rhombohedral ScHI2 (space group #160) by HSE06+D3(BJ) => theoretical band gap 2.74 eV
MnRhCoSi (space group F-43m), -2% biaxial strain in the (001) plane by HSE12 => theoretical band gap 0.00 eV
tetragonal Zr3W2 (space group #139), uniaxially strained by -1.6% along [001] by HSE03 => theoretical band gap 0.00 eV
chalcopyrite zinc germanium diarsenide (space group #122), at 1 gigapascals by EV93 => theoretical band gap 0.70 eV; vs measured: ZnGeAs2 (chalcopyrite, I-42d) at ambient pressure: band gap = 1.15 eV (at Γ)